Crystal & Space group & Theory & Result \\
\hline
Bi$_5$Ti$_2$Ta$_{15}$Nb$_2$O$_{54}$ & P1 & r2SCANh & formation energy -2.81 eV per atom \\
AlHf3N5 & P-31m & r2SCAN meta-GGA & shear modulus 51 GPa; Young's modulus of elasticity 136 GPa \\
Hf$_{16}$Ti$_6$IrAsO$_{48}$ & Cmmm & r2SCAN meta-GGA & crystallographic density D$_x$ 8.17 g cm⁻³; ΔE vs. competing phases 73 meV atom⁻¹; cohesive energy 7.23 eV per atom \\
HgV$_2$O$_6$ (mercury(II) metavanadate) & C2/m & HSE06 hybrid DFT & theoretical minimum vertical gap between the valence and conduction bands 3.30 eV; theoretical band-gap energy (incl. SOC) 3.13 eV \\